When N on O's site in rutile SnO2 [P42/mnm] (charge +2, spin 1/2, about C1 symmetry, nucleus: Sn with 6 O at 2.04 to 2.09 Å, 4.31 Å from the atom with the most spin) is calculated with PBEsol on HSE06 geometries (remark: this charge is never the stable one; the isotropic part lacks core polarization), the isotropic ¹¹⁹Sn hyperfine coupling a is 24.5 MHz and the axial ¹¹⁹Sn hyperfine coupling b (A∥ = a + 2b) is 0.52 MHz.
When an isolated Sc⁰–Cu⁰ atom pair (lowest electronic state found) is calculated with scalar-relativistic r2SCAN, the highest occupied orbital energy (0.2 Å apart) is -4.67 eV, the highest occupied orbital energy (0.25 Å apart) is -3.53 eV, the highest occupied orbital energy (0.3 Å apart) is -4.24 eV, the highest occupied orbital energy (0.35 Å apart) is -5.09 eV, the highest occupied orbital energy (0.4 Å apart) is -5.82 eV and the highest occupied orbital energy (0.45 Å apart) is -4.78 eV.
We ran scalar-relativistic ωB97M-V on an isolated F⁰–Os⁰ atom pair (lowest electronic state found, head-on collision, by centre-of-mass energy) (remark: not checked against measurements; lacks spin-orbit coupling, which matters here) and found that its distance of closest approach (at 1 eV) is 1.435 Å, its distance of closest approach (at 3 eV) is 1.388 Å, its distance of closest approach (at 10 eV) is 1.277 Å, its distance of closest approach (at 30 eV) is 1.116 Å and its distance of closest approach (at 100 eV) is 0.897 Å.
We ran r2SCAN+rVV10 on Cl_N(inner) in freestanding 1L MoSi2N4 and found that its most stable charge with Fermi level in mid gap is 0.00 e.
We ran optB88-vdW//rev-vdW-DF2 on CHOH adsorbed on Al-terminated Al3Ti(110) (remark: the same calculation in rev-vdW-DF2 missed its lab check) and found that its formation energy (against CH4(g), H2O(g) and H2(g)) is 1.74 eV.
We ran PBE0-D3(BJ)//ωB97X-D3(BJ) on the gas-phase dissociative electron attachment e⁻ + nPrCOOH → CH3CH2CHC(O)OH⁻ + H (parent molecule: butyric acid) (remark: not checked against measurements) and found that its thermochemical threshold energy at 0 K is 2.32 eV.
When a surface Ti atom (bonded to 5 N, and to O of the adsorbate; 0.3 Å above the adsorbate-free surface's top heavy atom; one of 4 alike) beside intact adsorbed RuO4 on clean TiN(100) (coverage 0.86 per nm²) is calculated with r2SCAN on r2SCAN+rVV10 geometries (remark: partly dissociated, with a bond stretched by over 18%), the Bader charge of Ti (ground state) is 1.98 e and the Bader charge of Ti (with the core hole, counting its charge) is 1.64 e.
When the carbon-depositing step CH3C(C)(CH2)NH2* → CH3C(CH2)NH2* + C* on the (0001) face of cobalt is calculated with optB88-vdW//rev-vdW-DF2 (remark: not checked against measurements), the reaction energy (each species adsorbed separately) is 0.04 eV.
We ran PBEsol ΔSCF on r2SCAN+rVV10 geometries on a C atom (in CH3; bonded to 3 H, and to Si of the surface) of reacted SiMe3(OMe) (split into C3H9OSi (on Si) and CH3 (on Si)) on Si(100)-p(2×2) (clean, buckled dimers) (coverage 0.85 per nm²) (remark: not checked against measurements; other products may be lower) and found that its core-level C 1s binding-energy shift (relative to C bonded to 3 H and O in gaseous SiMe3(OMe)) is -3.21 eV.
When the gas-phase reaction Al(N(CH3)2)F2 → Al(CH3NCH2)F + HF is calculated with RPBE//PBE0-D3(BJ) (remark: not checked against measurements), the reaction enthalpy at 298 K is 323.9 kJ/mol.
When the gas-phase reaction Ru(CH2CHCH2)2(cod) → Ru(cyclo[CH2CH2CHCHCH2CHCHCH])(CH2CHCH2) + CH3CHCH2 (cod: 1,5-cyclooctadiene) is calculated with RPBE//PBE0-D3(BJ) (remark: the same calculation in ωB97M-V missed its lab check on main-group barriers), the activation enthalpy at 298 K (one step) is 228.5 kJ/mol.
We ran HSE06-D3(BJ)//r2SCAN+rVV10 on (cyclopentadienyl)tris(dimethylamido)hafnium adsorbed on a full inhibitor layer of pyrrole (bound by pyrrole + OH* → C4H4N* + H2O; 3.3 per nm²) on amorphous HfO2 with 6.7×10¹⁴ OH/cm² (1.19 nm² cell) (remark: not checked against measurements; one patch of a glass that a learned potential made) and found that its molecular adsorption energy (negative if bound) is -1.11 eV.
When Pt in place of one Si atom 4.2 Å below the Ru/Si-terminated CsCl-type RuSi(110) surface is calculated with rev-vdW-DF2 (remark: this method missed its lab check on pure metals), the substitution energy (Pt taken from solid Pt, Si returned to solid Si) is 2.51 eV.
When Zn_Ag in Ag (silver) [Fm-3m] (108-site supercell) is calculated with r2SCAN, the Bader charge of Zn is 0.33 e, the shortest Zn-Ag distance is 2.87 Å, the displacement of Zn off the lattice site is 0.00 Å, the coordination number of Zn is 12, the relaxation volume is -4.0 Å³ and the isotropic value of the elastic dipole tensor is -2.6 eV.
We ran RPBE//PBE0-D3(BJ) on the gas-phase reaction Ti(N(CH3)2)2Cl2 → TiH(N(CH3)2)Cl2 + CH3NCH2 (remark: not checked against measurements) and found that its reaction enthalpy at 298 K is 178.4 kJ/mol.
When the etch step *TiF + HF(g) → *TiF-F + H (on 1 O) (HF splitting its H-F bond; once the site has reacted with 1 HF) on anatase TiO2(101) without adsorbates (1.16 nm² cell) is calculated with rev-vdW-DF2//r2SCAN+rVV10 (remark: not checked against measurements; other bonds change too), the energy of the same dissociation (from the separated reactants to its lowest product found, which may be bonded otherwise than in the equation) is -0.03 eV.
We ran scalar-relativistic PBE0 on an isolated pair of neutral Ca and I atoms (lowest electronic state found, head-on collision, by centre-of-mass energy) (remark: not checked against measurements) and found that its distance of closest approach (at 1000 eV) is 0.608 Å and its distance of closest approach (at 3000 eV) is 0.4167 Å.
When one molybdenum atom on an unsupported 1T-phase HfSe2 monolayer with one selenium vacancy on the upper side (where it lands from above) is calculated with r2SCAN+rVV10 (remark: this method missed its lab check), the height above the sheet's mid-plane is 1.99 Å.
When a C atom (in C4H8O; bonded to H, O and C, and to O of the surface) of reacted butanal (turned into C4H9O2 (with OH from the slab, on Si)) on α-cristobalite SiO2(101) with 4.9 single silanols per nm² (coverage 0.61 per nm²) is calculated with PBEsol ΔSCF on r2SCAN+rVV10 geometries (remark: not checked against measurements; other products may be lower), the core-level C 1s binding-energy shift (relative to C bonded to H, O and C in gaseous butanal) is -0.05 eV.
When Hf-doped SrTiO3 perovskite (1 Hf replacing Ti per 4 f.u.) ((110) film clamped to the lattice of SrRuO3, space group P1) is calculated with r2SCAN+rVV10 (remark: not checked against measurements; for one orientation of the dopants), the effective coordination number of Hf is 6, the largest displacement of Hf from its ideal site is 0.03 Å, the mean bond length of Ti is 1.947 Å, the shortest bond of Ti is 1.885 Å, the effective coordination number of Ti is 5.8 and the largest displacement of Ti from its ideal site is 0.10 Å.
We ran r2SCAN on an interstitial Ga solute atom in hydrogenated amorphous silicon carbonitride SiCN:H (39% H) (charge +2, Fermi level at mid-gap, mean over cells' lowest sites) (remark: not checked against measurements; the glass is a bond-switching model; charge or spin leaves the guest in some cells) and found that its solution energy (against bulk Ga) is 4.00 eV and its solution energy (against a free Ga atom) is 1.16 eV.
We ran scalar-relativistic r2SCAN on an isolated Cl⁰–Co⁰ atom pair (lowest electronic state found, positive if the Co end is positive) and found that its dipole moment (0.2 Å apart) is -3.60 D, its dipole moment (0.25 Å apart) is -5.10 D, its dipole moment (0.3 Å apart) is -3.73 D, its dipole moment (0.35 Å apart) is -2.55 D, its dipole moment (0.4 Å apart) is -1.71 D and its dipole moment (0.45 Å apart) is -1.34 D.
When SiH4 adsorbed on amorphous Si2N2O with 1.7 NH2, 3.4 OH and 3.4 NH per nm² (coverage 0.85 per nm², intact) is calculated with RPBE-D3//r2SCAN+rVV10 (remark: not checked against measurements; one small patch, and a learned potential made the glass; the surface is metastable, as it has a lower form), the adsorption energy (negative if bound) is -0.27 eV.
When an O atom (bonded to 3 In and 1 Ga; 3.65 Å from the defect) at an O vacancy holding one H (charge +1; as H on metal; the missing O was bonded to 2 In and 1 Ga; nearest metals In at 2.1 Å, In at 2.1 Å, Ga at 2.8 Å, Zn at 3.7 Å and Ga at 3.9 Å) in amorphous In-Ga-Zn oxide (In:Ga:Zn = 2:1:1) is calculated with LAK on r2SCAN geometries (remark: such values missed their lab check; a learned potential made the glass; includes a lasting rearrangement of the glass), the quadrupole coupling C_Q of ¹⁷O is 3.21 MHz.
We ran r2SCAN+rVV10 on the band of the umbrella of SiH3 bonded to C (mixed with the bend of SiH bonded to three C; one mode per cell) at the reacting site after the step SiH4(g) → SiH3* + H* (at two bonded surface atoms (bare Si and bare C)) on otherwise H-covered 4H-SiC(11-20) (1.1 nm² cell) (remark: the product may have lower forms) and found that its share of the named motion in the band is 75 %.
When the reaction H2* → 2 H* on Ru(0001) precovered with 1.3 PhEt per nm² (1.59 nm² cell, PhEt: ethylbenzene) is calculated with RPBE//rev-vdW-DF2, the activation barrier from the adsorbed reactant is 0.20 eV, the reverse activation barrier from the separately adsorbed products is 0.84 eV and the energy of the transition state relative to the gas-phase reactant is -0.04 eV.
We ran PBEsol on S on Co's site in CoSi2 [Fm-3m] (remark: not checked against measurements) and found that its formation energy relative to that of S's most stable site (extreme Co-rich limit, where a native defect costs no energy) is 0.56 eV, its formation energy relative to that of S's most stable site (extreme Si-rich limit, where a native defect costs no energy) is 0.00 eV and its formation energy relative to that of S's most stable site (chemical potentials midway between their two extremes) is 0.00 eV.
When an O atom (neighbours Ga at 1.85 Å (which has 3 O), Zn at 2.02 Å (4 O), In at 2.20 Å (5 O), Zn at 2.29 Å (4 O); 2.61 Å from the defect) at an O vacancy (charge +1; the missing O was bonded to 1 In, 1 Ga and 1 Zn; nearest metals Ga at 1.9 Å, Zn at 2.3 Å, In at 2.5 Å, Zn at 3.2 Å and In at 3.4 Å) in amorphous InGaZnO4 is calculated with HSE06 on r2SCAN geometries (remark: a learned potential made the glass; it may ionize in a larger cell; this form is never the stable one in HSE06), the net s spin on the atom (in its PAW sphere) is 0.009 electrons and the net p spin on the atom (in its PAW sphere) is 0.046 electrons.
When the gas-phase ion-pair formation e⁻ + aniline → C6H6N⁺ (SMILES [NH]c1ccccc1) + H⁻ + e⁻ is calculated with B2GP-PLYP-D3(BJ)//ωB97X-D3(BJ) (remark: not checked against measurements), the thermochemical threshold energy at 0 K is 11.26 eV.
When B-doped zinc-blende GaN (16.7% of cations replaced) (stress-free, one quasi-random Ga40B8N48 cell) is calculated with LDA (remark: not checked against measurements), the lattice constant a is 4.311 Å.
When a Zn atom (neighbours O at 1.92, 2.04 and 2.05 Å; H at 1.61 Å; nearest metal Ga at 3.00 Å; 1.61 Å from the defect) at interstitial H (charge -1; as H on metal; nearest metals Zn at 1.6 Å, In at 2.2 Å, Ga at 2.2 Å, Ga at 3.3 Å and Zn at 3.6 Å) in amorphous In-Ga-Zn-O (In:Ga:Zn = 1:2:1) is calculated with r2SCAN (remark: not checked against measurements; a learned potential made the glass; usually not the lowest form at this charge; includes a lasting rearrangement of the glass; without the cell's charged background, about 0.2 eV higher per unit of positive charge; with the core hole its sign may differ), the initial-state Zn 1s binding-energy shift (relative to its element's mean in the defect-free film) is 0.28 eV and the initial-state Zn 1s binding-energy shift (relative to the same atom without the defect) is 0.58 eV.
We ran rev-vdW-DF2 on NH2NH* → NH2* + NH* on the Mo/N-terminated β-Mo2N(001) surface (remark: not checked against measurements) and found that its reaction energy (each species adsorbed separately) is -1.83 eV.